Calculated properties

[DFT-LDA] Pt2HgTe3 (P-3m1), -3% biaxial strain in the (0001) plane: electronic DOS in a window of about ±0.4 eV centered on the Fermi energy = 0.229 states/eV per atom
[optB88-vdW] CuAlTe2, sheet, +1.5% uniaxial strain in its plane, at right angles to a shortest lattice vector: strain energy = 1.202 meV per atom, uniaxial membrane stress (negative in compression) = 0.750 N/m